formula & experimental value & theory & volumetric mass density [g/cm^3] & decomposition energy (negative if stable) [meV per atom] & E$_{coh}$ [eV per atom] \\
\hline
rock-salt SnTe & density = 6.45 g/cm³ (cubic), cohesive energy = 568 kJ/mol (heats of formation) & DFT-PBE & 6.21 & -137 & 3.08 \\